Simulation summary

PBEsol on HSE06 geometries gives Nb on Hf's site in monoclinic HfO2 in P21/c (charge 0, spin 1/2, about C1 symmetry, nucleus: Hf with 7 O at 2.04 to 2.24 Å, 3.41 Å from the atom with the most spin) (remark: hardly checked against measurements for such a metal; the isotropic part lacks core polarization) a ¹⁷⁷Hf isotropic hyperfine parameter a_iso of 25.2 MHz and a ¹⁷⁷Hf anisotropic hyperfine parameter b (A∥ = a + 2b) of 0.52 MHz.